Calculated properties

- La3Ni4Si4 in #71: the RPA on a reaction (on r²SCAN's orbitals, with some energies from r²SCAN) (remark: from its rivals) energy given off on taking up N2 by the RPA 4.31 eV per molecule
- GaLaNi4 in #187: the RPA on a reaction (on r²SCAN's orbitals, with some energies from r²SCAN) (remark: from its rivals) energy given off on taking up N2 by the RPA 3.14 eV per molecule
- GeMnZr in #62: the RPA on a reaction (on r²SCAN's orbitals, with some energies from r²SCAN) (remark: from its rivals) energy given off on taking up N2 by the RPA 3.92 eV per molecule